Co2Mn5O8 in P21 by r²SCAN+U => V/N 13.2 Å³/atom
NiGaGe in No. 216 by r2SCAN => V/N 14.8 Å³/atom
TlPbMn2SeBr5 in P21/m by r²SCAN+U+rVV10 => V/N 27.7 Å³/atom
LiBa$_4$Ir$_3$N$_6$ in No. 229 by r2SCAN => V/N 20.2 Å³/atom
HfNb$_2$Cu in No. 12, non-spin-polarized by r2SCAN => V/N 17.4 Å³/atom
Mn4GaAl5 in C2/m by r2SCAN => V/N 15.1 Å³/atom
HfZrAl$_5$Si in No. 51 by r2SCAN => V/N 16.9 Å³/atom
CaIrP in P213 by r2SCAN => V/N 19.7 Å³/atom
HfTiN in Cmmm by r2SCAN => V/N 13.8 Å³/atom
VSi(PO$_4$)$_2$ in No. 56 by r²SCAN+U => V/N 13.6 Å³/atom
Ag3Sc7O12 in P-31m by r²SCAN+rVV10 => V/N 13.2 Å³/atom
Ca$_3$MgGe$_2$Te$_2$O$_{14}$ in No. 12 by HSE06 => V/N 11.5 Å³/atom
CsAg$_4$GaSnAs$_4$Se$_{12}$ in No. 82 by r²SCAN+rVV10 => V/N 27.5 Å³/atom
GeAs$_2$ in No. 26 by r2SCAN => V/N 26.5 Å³/atom
Sc$_2$Nb$_2$C$_3$ in No. 123 by r2SCAN => V/N 13.2 Å³/atom
Ge$_2$TeSe in No. 160 by r²SCANh => V/N 26.1 Å³/atom